Simulation summary

[transition-state theory on rev-vdW-DF2//r2SCAN+rVV10 (no better than guessing on published processes)] adsorbate-free TiN(100) paired with non-crystalline SiO2 bearing 4.1 OH per square nanometre, initial uptake of bis(N,N'-diisopropylacetamidinato)cobalt with no inhibitor, at 10 Pa precursor (remark: this method missed its lab check on sticking probabilities; first steps on ideal surfaces, not a film's selectivity; one patch of a glass that a learned potential made; the slab has a lower form; this approach missed its lab check on selectivity; uptake on SiO2 is rough; uptake on TiN(100) may be too high): log10 of the uptake rate on TiN(100) over that on SiO2 at 150 °C = 3.9, log10 of the uptake rate on TiN(100) over that on SiO2 at 250 °C = 5.4
[transition-state theory on optB88-vdW//r2SCAN+rVV10] bare Ru(0001), dicarbonyl(cyclopentadienyl)cobalt adsorbed on a full inhibitor layer of acetic acid (bound by AcOH → C2H3O2* + ½ H2; 7.6 per nm²), 1.57 nm² cell, gas at 10 Pa (remark: not checked against measurements; with estimated vibrations): log10 of the equilibrium fractional coverage by the intact molecule at 250 °C, ignoring reactions = -8.6
[transition-state theory on optB88-vdW//r2SCAN+rVV10] amorphous Ta2O5 with 4.7 OH nm⁻² after the reaction O-H* + MoOCl4 → O-MoOCl3* + HCl, H2 adsorbed, A = 1.27 nm² per cell (remark: not checked against measurements; one patch of a glass that a learned potential made; the precursor's own reaction is doubtful; the slab has a lower form): Arrhenius activation energy of molecular desorption at 250 °C = 0.01 eV, log10 of the rate constant for non-dissociative desorption in s⁻¹ at 150 °C = 12.8, log10 of the rate constant for non-dissociative desorption in s⁻¹ at 250 °C = 12.8, log10 of the rate constant for non-dissociative desorption in s⁻¹ at 350 °C = 12.8, log10 of the rate constant for non-dissociative desorption in s⁻¹ at 450 °C = 12.8
[transition-state theory on ωB97M-V//r2SCAN+rVV10] hydroxylated hexagonal La2O3(0001), with 10.0 OH per nm², reaction Hf(NMe2)4 → Hf(NMe2)3* + NMe2* (Hf(NMe2)4 = tetrakis(dimethylamido)hafnium), 1.20 nm² cell, gas at 10 Pa (remark: r2SCAN+rVV10 missed its lab check on sticking probabilities; a lower path may exist; includes a rearrangement of the surface; the slab has a lower form; the surface has many forms, and lower ones may exist; with estimated vibrations): log10[k(250 °C)/s⁻¹] for the adsorbed precursor state reacting = -0.7
[transition-state theory on rev-vdW-DF2//r2SCAN+rVV10] a-SiO2 slab with 4.1 surface OH per nm², dicarbonyl(cyclopentadienyl)cobalt adsorbed on a full inhibitor layer of acetic acid (bound by AcOH + OH* → C2H3O2* + H2O; 3.4 per nm²), A = 1.45 nm² per cell (remark: not checked against measurements; one patch of a glass that a learned potential made; the slab has a lower form; with estimated vibrations): Arrhenius activation energy of molecular desorption at 250 °C = 0.44 eV, log10 of the rate constant for non-dissociative desorption in s⁻¹ at 150 °C = 11.9, log10 of the rate constant for non-dissociative desorption in s⁻¹ at 250 °C = 12.9
[transition-state theory on ωB97M-V//r2SCAN+rVV10] O-Ru(cymene)(chd·H)*-decorated amorphous HfO2 (6.7 OH per nm²), made by O-H* + Ru(cymene)(chd) → O-Ru(cymene)(chd·H)*, H2 adsorbed, A = 1.19 nm² per cell (remark: not checked against measurements; one patch of a glass that a learned potential made): log10 of the rate constant for non-dissociative desorption in s⁻¹ at 150 °C = 12.7, log10 of the rate constant for non-dissociative desorption in s⁻¹ at 250 °C = 12.9, log10 of the rate constant for non-dissociative desorption in s⁻¹ at 350 °C = 12.9, log10 of the rate constant for non-dissociative desorption in s⁻¹ at 450 °C = 13.0
[r2SCAN+rVV10] clean (110) surface of tungsten, MoO2Cl2 adsorbed on a full inhibitor layer of ethanol (bound by EtOH → C2H5O* + ½ H2; 6.7 per nm²), less one molecule per cell,, A = 1.48 nm² per cell (remark: it binds more strongly between the inhibitors; the adsorbed precursor is ionized, so this holds only at about one per cell; the reference layer relaxed to a lower form): d_min(O_molecule–H_inhibitor) = 2.46 Å, precursor Mo height above the top non-hydrogen atom of the undisturbed layer = 2.1 Å, q_Bader of the adsorbed molecule = -0.57 e
[transition-state theory on r2SCAN+rVV10] bare Cu(111), tricarbonyl(trimethylenemethane)ruthenium adsorbed on a full inhibitor layer of pivalic acid (bound by tBuCOOH → C5H9O2* + ½ H2; 3.4 per nm²), less one molecule per cell,, 1.48 nm² cell (remark: not checked against measurements; the inhibitors move aside, over an unknown barrier; with estimated vibrations): log10 of the pre-exponential factor for molecular desorption in s⁻¹ at 250 °C = 18.1, log10 of the rate constant for non-dissociative desorption in s⁻¹ at 150 °C = 4.2, log10 of the rate constant for non-dissociative desorption in s⁻¹ at 250 °C = 6.9, log10 of the rate constant for non-dissociative desorption in s⁻¹ at 350 °C = 8.6
[rev-vdW-DF2//r2SCAN+rVV10] Si(110) covered by a monolayer of hydrogen (one atom bound to each uppermost Si), reaction Si-H* + Hf(NEtMe)4 → Si-NEtMe* + HfH(NEtMe)3 (Hf(NEtMe)4 = tetrakis(ethylmethylamido)hafnium), A = 1.25 nm² per cell (remark: r2SCAN+rVV10 missed its lab check on barriers; crowded by its periodic images; from a constrained structure, not a true saddle): transition-state energy relative to the adsorbed state = 1.47 eV
[RPBE//r2SCAN+rVV10] clean (0001) surface of cobalt, reaction Si(nPr)(OMe)3 → Si(nPr)(OMe)2* + OMe* (Si(nPr)(OMe)3 = trimethoxy(propyl)silane), A = 1.47 nm² per cell (remark: r2SCAN+rVV10 missed its lab check on barriers; a higher saddle may lie on the way; a lower path may exist): transition-state energy relative to the adsorbed state = 1.39 eV, E_TS relative to the separated reactants = 2.05 eV
[r2SCAN+rVV10] bare TiN(100), reaction MoO2Cl2 → MoO2Cl* + Cl* at a full inhibitor layer of 2,2,6,6-tetramethyl-3,5-heptanedione (enol) (bound by Hthd → C11H19O2* + ½ H2; 1.7 per nm²), 1.78 nm² cell (remark: not checked against measurements; its electronic state is in doubt): adsorbed-product state energy with respect to the isolated reactants = -4.21 eV
[transition-state theory on rev-vdW-DF2//r2SCAN+rVV10] non-crystalline RuO2 skin on Ru(0001) carrying 3.8 OH groups per nm² (native oxide of ruthenium, modelled), reaction [C4H9O3P]H* + Ru(EtCp)2 → [C4H9O3P]Ru(EtCp)* + EtCpH (Ru(EtCp)2 = bis(ethylcyclopentadienyl)ruthenium) at a full inhibitor layer of butylphosphonic acid (bound by BuPO3H2 + OH* → PC4H10O3* + H2O; 3.8 per nm²), less one molecule per cell,, in-plane cell area 1.57 nm², pressure of the gas 10 Pa (remark: not checked against measurements; from a constrained structure, not a true saddle; its electronic state is in doubt; one patch of a glass that a learned potential made; the reference layer relaxed to a lower form; with estimated vibrations): Arrhenius activation energy of the surface reaction starting from the adsorbed state at 250 °C = 2.20 eV, log10[k(250 °C)/s⁻¹] for the adsorbed precursor state reacting = -7.7, log10(k_−1/s⁻¹) for the reverse step at 250 °C = 3.7, log10 of the reaction probability at 250 °C = -19.5
[transition-state theory on ωB97M-V//r2SCAN+rVV10] amorphous Al2O3 with 7.2 × 10¹⁴ F atoms/cm², reaction F* + HfCl4 → Cl* + HfFCl3 at a full inhibitor layer of aniline (bound by aniline → aniline*; 0.9 per nm²), in-plane cell area 1.11 nm², pressure of the gas 10 Pa (remark: not checked against measurements; one patch of a glass that a learned potential made; the slab has a lower form; with estimated vibrations): Arrhenius activation energy of the surface reaction starting from the adsorbed state at 250 °C = 0.28 eV, log10[k(250 °C)/s⁻¹] for the adsorbed precursor state reacting = 10.4, log10 of the reaction probability at 250 °C = -0.1
[transition-state theory on r2SCAN+rVV10] β-Si3N4(0001) with 6.0 OH and 6.0 NH per nm², carrying the product of O-H* + Mo(PhEt)2 → O-Mo(PhEt)(PhEt·H)*, reaction Mo(PhEt)(PhEt·H)* + H2 → MoH(PhEt)(PhEt·H)* + H* (with that H on an atom that held the fragment), in-plane cell area 1.50 nm², pressure of the gas 10 Pa (remark: not checked against measurements; a lower path may exist; the reference surface relaxed to a lower form; the slab has a lower form; the surface rearranged as it relaxed): Arrhenius activation energy of the surface reaction starting from the adsorbed state at 250 °C = 0.98 eV, log10(A / s⁻¹) for the reaction from the adsorbed state at 250 °C = 10.8, log10[k(250 °C)/s⁻¹] for the adsorbed precursor state reacting = 1.4, log10 of the forward rate per site in s⁻¹ at 250 °C, ignoring the reverse reaction = -6.4
[r2SCAN+rVV10] amorphous TiO2 with 4.1 OH per nm², carrying the product of O-H* + MoO2(acac)2 → O-MoO2(acac)* + Hacac, H2 adsorbed, 1.46 nm² cell (remark: one patch of a glass that a learned potential made; the precursor's own reaction is doubtful): d(H_ads–Ti_surf), shortest = 2.63 Å, q_Bader of the adsorbed molecule = 0.01 e
[rev-vdW-DF2//r2SCAN+rVV10] Cu2O(100) with 5.6 bridging OH per nm² (a model of copper's native oxide), carrying the product of Ru(cymene)(chd) → C16H21Ru* + H* (by C-H scission, and then H2O leaves to the gas, taking the surface's OH with it), reaction Ru(cymene)(C6H7)* + H2 → Ru(C6H7)(H2)* + cymene (with the co-reactant's H-H bond parted), A = 1.43 nm² per cell (remark: not checked against measurements; a lower path may exist; from a constrained structure, not a true saddle; the precursor's own reaction is doubtful): E_TS relative to the separated reactants = 1.44 eV
[r2SCAN+rVV10] uncovered cubic TaN(100) in a distorted form, reaction MoCl5 → MoCl4* + Cl* at a full inhibitor layer of 3-hexyne (bound by hexyne → C6H9* + ½ H2; 3.2 per nm²), A = 1.54 nm² per cell (remark: not checked against measurements; the ideal slab's distortion is peculiar to this cell; the inhibitors move aside, over an unknown barrier): adsorbed-product state energy with respect to the isolated reactants = -0.59 eV
[rev-vdW-DF2//r2SCAN+rVV10] amorphous MoO3 with 4.1 × 10¹⁴ OH/cm² (model of Mo native oxide), H2O adsorbed on a full inhibitor layer of butanethiol (bound by BuSH + OH* → C4H9S* + H2O; 4.1 per nm²), A = 1.46 nm² per cell (remark: r2SCAN+rVV10 missed its lab check on layers' densities and losses; one patch of a glass that a learned potential made): energy of molecular adsorption, with negative values meaning bound = -0.43 eV
[transition-state theory on optB88-vdW//r2SCAN+rVV10] AlN(0001), with NH2 on three in four of the top Al atoms and NH3 on the rest, carrying the product of N-H* + Ru(EtCp)(NC4H4) → N-Ru(EtCp)* + pyrrole, reaction Ru(EtCp)* + H2 → RuH(EtCp)* + H* (with that H on an atom that held the fragment), in-plane cell area 1.00 nm², pressure of the gas 10 Pa (remark: not checked against measurements; the polar slab has an unscreened field; the precursor's own reaction is doubtful): Arrhenius activation energy of the surface reaction starting from the adsorbed state at 250 °C = 1.01 eV, log10[k(250 °C)/s⁻¹] for the adsorbed precursor state reacting = 0.5, log10(k_−1/s⁻¹) for the reverse step at 250 °C = 6.1, log10 of the forward rate per site in s⁻¹ at 250 °C, ignoring the reverse reaction = -6.7
[transition-state theory on rev-vdW-DF2//r2SCAN+rVV10] hydroxylated monoclinic ZrO2(-111), with 4.5 bridging OH per nm², reaction O-H* + Ru(acac)3 → O-Ru(acac)2* + Hacac (Ru(acac)3 = tris(acetylacetonato)ruthenium), 1.33 nm² cell, gas at 10 Pa (remark: this method missed its lab check on sticking probabilities; a lower, reacted state exists; an upper limit; crowded by its periodic images): log10 of the net rate per site in s⁻¹ at 150 °C, ignoring competing reactions = -3.8, log10 of the net rate per site in s⁻¹ at 250 °C, ignoring competing reactions = -3.9, log10 of the net rate per site in s⁻¹ at 350 °C, ignoring competing reactions = -4.0, log10 of the net rate per site in s⁻¹ at 450 °C, ignoring competing reactions = -4.0
[transition-state theory on optB88-vdW//r2SCAN+rVV10] wz-CoO(0001) with 5.7 bridging OH nm⁻², as a model of the native oxide on cobalt, reaction Ru(tmm)(CO)3 → C7H5O3Ru* + H* (by C-H scission, and then H2O leaves to the gas; Ru(tmm)(CO)3 = tricarbonyl(trimethylenemethane)ruthenium) at a full inhibitor layer of ethanol (bound by EtOH + OH* → C2H5O* + H2O; 5.7 per nm²), less one molecule per cell,, in-plane cell area 1.40 nm², pressure of the gas 10 Pa (remark: not checked against measurements; other bonds change too; the inhibitors move aside, over an unknown barrier; this method nearly closes the oxide's gap; with estimated vibrations): E_A (Arrhenius) for volatile product desorption at 250 °C = 1.26 eV, log10 k_des (k_des in s⁻¹) for the gaseous product at 250 °C = 4.7
[transition-state theory on optB88-vdW//r2SCAN+rVV10] clean (110) surface of molybdenum, reaction C7H15F3NSi* → CH2* + C6H13F3NSi* at a full inhibitor layer of (dimethylamino)dimethyl(3,3,3-trifluoropropyl)silane (bound by SiMe2(C2H4CF3)(NMe2) → SiC7H15NF3* + ½ H2; 2.0 per nm²), A = 1.54 nm² per cell (remark: r2SCAN+rVV10 missed its lab check on layers' densities and losses; faster ways of decomposing weren't searched; the product can fall back, so it assumes a further step that takes 1 s; the products may lie far above their lowest places; the reference surface relaxed to a lower form; with estimated vibrations): log10 of the net rate per site in s⁻¹ at 150 °C, ignoring competing reactions = 1.7, log10 of the net rate per site in s⁻¹ at 250 °C, ignoring competing reactions = 1.3, log10 of the net rate per site in s⁻¹ at 350 °C, ignoring competing reactions = 1.0, log10 of the net rate per site in s⁻¹ at 450 °C, ignoring competing reactions = 0.8
[transition-state theory on ωB97M-V//r2SCAN+rVV10] amorphous WO3 with 4.1 OH per nm² (a model of tungsten's native oxide), H2 adsorbed on a full inhibitor layer of trimethoxy(propyl)silane (bound by Si(nPr)(OMe)3 + H* → SiC5H13O2* + CH4O; 2.0 per nm²), 1.46 nm² cell (remark: r2SCAN+rVV10 missed its lab check on layers' densities and losses; one patch of a glass that a learned potential made): log10 of the rate constant for non-dissociative desorption in s⁻¹ at 150 °C = 12.7, log10 of the rate constant for non-dissociative desorption in s⁻¹ at 250 °C = 12.7, log10 of the rate constant for non-dissociative desorption in s⁻¹ at 350 °C = 12.7, log10 of the rate constant for non-dissociative desorption in s⁻¹ at 450 °C = 12.6